compound; symmetry; case; method; remark; result
Nb2O5 in non-crystalline form; -; one Ne atom, most stable site in a single supercell, center 2.88 Å from the nearest unperturbed host atom, shortest guest–host distance d(Ne–O) = 2.89 Å; PBE0-D3(BJ) on r²SCAN+rVV10 geometries; "not checked against measurements; a learned potential made the glass"; E(host + dissolved gas) − E(host) − E(free gas) -0.08 eV
non-crystalline SiCN hydrogenated to 21 at.% H (cell formula Si46N32C26H28); -; one Xe atom, most stable site in a single supercell, center 2.56 Å from the nearest unperturbed host atom, shortest guest–host distance d(Xe–H) = 2.65 Å; r²SCAN+rVV10; "not checked against measurements; the glass is a bond-switching model"; "E(host + dissolved gas) − E(host) − E(free gas) -0.37 eV; vibrational zero-point contribution to the solution energy E_sol 0.01 eV"
Ga interstitial in hydrogenated amorphous silicon nitride (a-SiN:H, 20 at.% H); -; q = +1, midgap Fermi level, mean over the most stable site in each supercell; r²SCAN+rVV10 on r²SCAN geometries; "not checked against measurements; the glass is a bond-switching model; the guest binds to a flaw of the glass in some cells"; "formation energy with μ_Ga = E(bulk Ga) 1.06 eV; insertion energy relative to an isolated Ga atom -1.98 eV"
interstitially incorporated Ru in amorphous HfSiO4; -; q = -1, midgap Fermi level, mean over the most stable site in each supercell; DD-PBE0 on r²SCAN geometries; "not checked against measurements; a learned potential made the glass"; insertion energy relative to an isolated Ru atom -0.30 eV
MoSi2; I4/mmm; lithium interstitial (Li_i); PBEsol on r²SCAN geometries; "not checked against measurements; may not be converged with the cell's size"; heat of solution of Li from bulk lithium 3.32 eV
CuAl2; I4/mcm; Sn on Al's site; optB86b-vdW on r²SCAN geometries; not checked against measurements; dissolution energy of Sn with elemental bulk Sn and Al as reference states 0.57 eV
low-density a-SiO2; -; one He atom, most stable site in a single supercell, center 3.11 Å from the nearest unperturbed host atom, shortest guest–host distance d(He–O) = 3.12 Å; rev-vdW-DF2 on r²SCAN+rVV10 geometries; "not checked against measurements; the glass is a bond-switching model"; E(host + dissolved gas) − E(host) − E(free gas) -0.05 eV
an extra Mg atom in amorphous Si2N2O; -; charge +2, Fermi level at mid-gap, mean over cells' lowest sites; DD-PBE0 on r²SCAN geometries; "not checked against measurements; a learned potential made the glass; the guest binds to a flaw of the glass in some cells"; insertion energy relative to an isolated Mg atom -1.86 eV
ZrSiO4 in non-crystalline form; -; one He atom, most stable site in a single supercell, center 2.71 Å from the nearest unperturbed host atom, shortest guest–host distance d(He–O) = 2.72 Å; PBE0-D3(BJ) on r²SCAN+rVV10 geometries; "not checked against measurements; a learned potential made the glass"; E(host + dissolved gas) − E(host) − E(free gas) 0.03 eV
TaN; P-6m2; Ag on N's site; RPBE on r²SCAN geometries; "not checked against measurements; may not be converged with the cell's size"; Ag impurity formation energy, referenced to bulk Ag and N2 11.56 eV
CoSi2; Fm-3m; gold replacing silicon (Au_Si); DFT-r2SCAN; not checked against measurements; dissolution energy of Au with elemental bulk Au and Si as reference states 2.33 eV
NiAl; Pm-3m; cobalt replacing nickel (Co_Ni), chemical potentials bounded by the elemental phases or spontaneous vacancy formation, competing compounds not considered; optB86b-vdW on r²SCAN geometries; not checked against measurements; "solution energy of Co under Ni-rich conditions, relative to bulk Co 0.21 eV; solution energy of Co under Al-rich conditions, relative to bulk Co -0.86 eV"
MoN; Pnma; V_N–H complex, H coordinated by 6 Mo, vacancy formation energy included, H referenced to H2 gas and removed N to elemental N; DFT-r2SCAN; "not checked against measurements; the defect's cell may have distorted, which slightly raises its energy"; "E_sol (no ZPE) 1.88 eV; ZPE-corrected solution energy 1.87 eV"
additional Ru atom dissolved in a-SiC:H (42% H); -; q = -1, midgap Fermi level, mean over the most stable site in each supercell; DD-PBE0 on r²SCAN geometries; "not checked against measurements; the glass is a bond-switching model"; insertion energy relative to an isolated Ru atom -3.78 eV
AuAl2; Fm-3m; interstitial Cl, most stable site, Cl next to 4 Al and 1 Au, host Au displaced off the lattice sites, Cl taken from Cl2 gas; DFT-r2SCAN; not checked against measurements; "E_sol (no ZPE) 2.24 eV; ZPE-corrected solution energy 2.25 eV"
WN; Pm-3m; cobalt replacing tungsten (Co_W); optB86b-vdW on r²SCAN geometries; not checked against measurements; dissolution energy of Co with elemental bulk Co and W as reference states 2.14 eV
Ti2N; P42/mnm; Li on Ti's site, rich limits set by the pure elements or spontaneous vacancies, ignoring other compounds; PBEsol on r²SCAN geometries; not checked against measurements; "solution energy of Li under Ti-rich conditions, relative to bulk Li 2.14 eV; solution energy of Li under N-rich conditions, relative to bulk Li -0.07 eV"
methylated silica glass (SiCOH) with three Si atoms for every two methyl groups (simulation cell Si27C18O45H54); -; one triplet O2 molecule, most stable site in a single supercell, center 2.36 Å from the nearest unperturbed host atom, shortest guest–host distance d(O–H) = 2.52 Å; rev-vdW-DF2 on r²SCAN+rVV10 geometries; "not checked against measurements; the glass is a bond-switching model; the search can miss sites where the gas takes an electron or reacts"; E(host + dissolved gas) − E(host) − E(free gas) -0.13 eV
TaB2; P6/mmm; interstitial Cu; optB86b-vdW on r²SCAN geometries; "not checked against measurements; it pushes an atom of B off its site"; heat of solution of Cu from bulk copper 5.82 eV
Mo; Im-3m; substitutional niobium (Nb_Mo); optB86b-vdW on r²SCAN geometries; not checked against measurements; heat of solution of Nb from bulk niobium -0.37 eV
amorphous Al2SiO5; -; one Ar atom, at one cell's lowest site, centred 2.48 Å from the nearest atom of the undisturbed glass, closest contact Ar to O 2.80 Å; rev-vdW-DF2 on r²SCAN+rVV10 geometries; "not checked against measurements; a learned potential made the glass; bonds of the glass change; counted from a lower form of the glass"; E(host + dissolved gas) − E(host) − E(free gas) 0.70 eV
fluorosilicate glass (SiOF) with 7% F (modelled as Si36F8O68); -; one N2 molecule, at one cell's lowest site, centred 3.06 Å from the nearest atom of the undisturbed glass, closest contact N to F 3.04 Å; PBE0-D3(BJ) on r²SCAN+rVV10 geometries; "not checked against measurements; the glass is a bond-switching model"; E(host + dissolved gas) − E(host) − E(free gas) -0.26 eV
NiSi; Pnma; palladium replacing silicon (Pd_Si); optB86b-vdW on r²SCAN geometries; "not checked against measurements; may not be converged with the cell's size"; dissolution energy of Pd with elemental bulk Pd and Si as reference states 1.12 eV
an extra Cd atom in amorphous SiO2; -; charge 0, mean over cells' lowest sites; PBEsol on r²SCAN geometries; "not checked against measurements; a learned potential made the glass"; "formation energy with μ_Cd = E(bulk Cd) 1.18 eV; insertion energy relative to an isolated Cd atom -0.02 eV"
TaSi2; P6_222; germanium replacing tantalum (Ge_Ta), chemical potentials bounded by the elemental phases or spontaneous vacancy formation, competing compounds not considered; optB86b-vdW on r²SCAN geometries; not checked against measurements; "solution energy of Ge under Ta-rich conditions, relative to bulk Ge 4.57 eV; solution energy of Ge under Si-rich conditions, relative to bulk Ge 3.21 eV"
an extra La atom in amorphous silicon oxycarbide with 9% C and no H; -; charge +3, Fermi level at mid-gap, mean over cells' lowest sites; DD-PBE0 on r²SCAN geometries; "not checked against measurements; the glass is a bond-switching model"; insertion energy relative to an isolated La atom -4.89 eV
ZrN; Fm-3m; copper interstitial (Cu_i); RPBE on r²SCAN geometries; "not checked against measurements; it pushes an atom of N off its site"; heat of solution of Cu from bulk copper 6.94 eV
interstitially incorporated Ru in amorphous Nb2O5; -; q = 0, ensemble mean over amorphous models, lowest-energy site in each; HSE06 on r²SCAN geometries; "not checked against measurements; a learned potential made the glass; the glass settled further in some cells"; insertion energy relative to an isolated Ru atom -3.51 eV
interstitially incorporated Rh in amorphous NbN; -; relaxed from the largest voids, site-averaged; RPBE on r²SCAN geometries; "not checked against measurements; a learned potential made the glass; the glass settled further at some sites"; formation energy with μ_Rh = E(bulk Rh) 0.33 eV
WSi2; I4/mmm; Ni on W's site, rich limits set by the pure elements or spontaneous vacancies, ignoring other compounds; optB86b-vdW on r²SCAN geometries; "not checked against measurements; may not be converged with the cell's size"; "solution energy of Ni under W-rich conditions, relative to bulk Ni 1.66 eV; solution energy of Ni under Si-rich conditions, relative to bulk Ni 0.74 eV"
Si32C16O48H32 model of organosilicate glass (SiCOH) in which one bridge in four is CH2; -; one Ne atom, most stable site in a single supercell, center 2.73 Å from the nearest unperturbed host atom, shortest guest–host distance d(Ne–H) = 2.74 Å; rev-vdW-DF2 on r²SCAN+rVV10 geometries; "not checked against measurements; the glass is a bond-switching model"; E(host + dissolved gas) − E(host) − E(free gas) -0.07 eV
HfN; Fm-3m; silicon replacing nitrogen (Si_N), chemical potentials bounded by the elemental phases or spontaneous vacancy formation, competing compounds not considered; DFT-r2SCAN; not checked against measurements; "solution energy of Si under Hf-rich conditions, relative to bulk Si 2.60 eV; solution energy of Si under N-rich conditions, relative to bulk Si 3.48 eV"